[r²SCAN] Ni2Pt (space group #42): magnetic moment = 0.67 μB/atom
[HSE] Fr3PaS4 (space group #65): theoretical band gap = 2.30 eV
[r2SCAN+rVV10] K8I3BrCl4 (space group R-3m): theoretical band-gap energy (incl. SOC) = 4.19 eV
[r²SCAN] LaCrAl11 (space group #12): modulus of rigidity = 48.2 GPa, modulus of elasticity in tension = 121 GPa, ν = 0.26, crystallographic density D_x = 3.60 g/cc, inverse volume compressibility = 83.3 GPa, universal elastic anisotropy (A_U) = 0.31
[r²SCAN] Ta4RhPt3 (space group #12): hyperbolic bandwidth = 0.00 eV, ⟨ε_2^inter⟩ (800–2500 nm) = 21
[r2SCAN+rVV10] Cs2Hg2P2Se6 (space group #12): average QTAIM atomic volume of Cs = 38.3 Å^3, average QTAIM atomic volume of Hg = 30.4 Å^3, average QTAIM atomic volume of P = 15.7 Å^3, average QTAIM atomic volume of Se = 35.1 Å^3
[r²SCAN] Hf6CO (space group #12): unscreened Drude ħω_p = 3.09 eV, lowest of the three principal unscreened plasma energies = 2.44 eV, energy of the lowest plasmon mode = 17.50 eV, solar absorptance at zero transmittance = 45 %, T_lum (film thickness 10 nm) = 24 %, hyperbolic bandwidth = 0.00 eV
[r2SCAN + spin-orbit coupling] InSiO3 (space group #162): r2SCAN band gap with spin-orbit coupling = 3.57 eV
[r²SCAN] Tb3Pt2Ga9 (space group #71) (remark: 4f levels left out): theoretical band gap = 0.00 eV
[r²SCAN] Nb3CuAl3Si2 (space group P-62m): R(450 nm) = 44 %, R(550 nm) = 46 %, R(633 nm) = 58 %, R(650 nm) = 57 %
[r²SCAN] VZn6 (space group #225): unscreened Drude ħω_p = 4.84 eV, energy of the lowest plasmon mode = 12.95 eV, solar absorptance at zero transmittance = 45 %, T_lum (film thickness 10 nm) = 32 %, ⟨ε_2^inter⟩ (800–2500 nm) = 26
[r2SCAN+U] MgFeCrO4 (space group #91): energy above the hull (EAH) = 18 meV/atom, crystallographic density D_x = 4.39 g/cc
[r²SCAN] NaOsO4 (space group #88): ab-plane effective electron mass = 3.2 m0, electron effective mass along c = 6.8 m0
[r2SCAN shifted to the HSE06 gap] AgAuGa2S4 (space group I-4): n_∞ = 2.60, optical dielectric constant = 6.75, index of refraction at 589 nm = 2.86, birefringence in the long-wavelength limit = 0.071, optical birefringence at 589 nm = 0.189, absorption threshold for vertical transitions at α = 1 μm⁻¹ = 1.72 eV
[r²SCAN] Pd5Pt5Au2 (space group P-1): nearest-neighbour Pt–Pt distance = 2.76 Å, nearest-neighbour Pd–Pd distance = 2.77 Å, first-neighbor distance r(Pd–Pt) = 2.77 Å, first-neighbor distance r(Pd–Au) = 2.78 Å
[r2SCAN+U+rVV10] TlMnSnCl5 (space group #15): antiferromagnetic transition temperature = 2.1 K, T_ord (mean field) = 4.2 K, Curie–Weiss temperature = -5.4 K, bandwidth of the spin-wave dispersion = 0.50 meV